{"compound": "strontium metaniobate", "space_group": "P-31m", "method": "HSE06+BSE", "electron–hole binding energy of the lowest direct excitonic state [eV]": 0.985, "spectral position of the lowest-energy bright exciton [eV]": 4.375, "n at 589 nm including e–h interaction": 2.216}
{"compound": "ceria (CeO2)", "space_group": "Fm-3m", "system": "+1.6% uniaxial strain along [110]", "method": "HSE06+BSE", "remark": "doubtful", "electron–hole binding energy of the lowest direct excitonic state [eV]": 0.411, "spectral position of the lowest-energy bright exciton [eV]": 3.213, "n at 589 nm including e–h interaction": 2.733, "measured": "unstrained CeO2 (Fm-3m): refractive index 2.4"}
{"compound": "YSeI", "space_group": "Pmmn", "system": "-3% biaxial strain in the (001) plane", "method": "HSE06+BSE", "electron–hole binding energy of the lowest direct excitonic state [eV]": 0.419}
{"compound": "NbAgKRbO4", "space_group": "I-4", "method": "HSE06+BSE", "electron–hole binding energy of the lowest direct excitonic state [eV]": 1.238, "spectral position of the lowest-energy bright exciton [eV]": 3.040, "n at 589 nm including e–h interaction": 1.865}